Simulation summary

Within DD-r²SCAN, a C-for-O substitution in monoclinic HfO2 (P2_1/c, #14) (on the O site with 3 Hf neighbours at a mean 2.08 Å, net spin 0 μB at charge +2 and 1 μB at charge +1, in a metastable form at charge +2) (remark: one charge is never the lowest (negative U); the spin is unsure; a lower electronic state was found) is found to have a ΔQ in the one-dimensional configuration coordinate diagram (+2/+1) of 2.61 amu^½ Å and a maximum ionic displacement between the +2 and +1 charge states of 0.18 angstrom.

P on Si's site in β-Si3N4 (P63/m) (net spin 0 μB at charge +1 and 1 μB at charge 0) was studied in r2SCAN (remark: one charge is never the lowest (negative U)), where its ΔQ in the one-dimensional configuration coordinate diagram (+1/0) equals 2.03 amu^½ Å and its maximum ionic displacement between the +1 and 0 charge states equals 0.24 angstrom.

Within HSE06, a S-for-Si substitution in 4H-SiC (on the quasi-cubic site of Si, net spin 0 μB at charge +2 and 1 μB at charge +1) (remark: the same atoms are lower as another defect) is found to have a ΔQ in the one-dimensional configuration coordinate diagram (+2/+1) of 1.99 amu^½ Å and a maximum ionic displacement between the +2 and +1 charge states of 0.38 angstrom.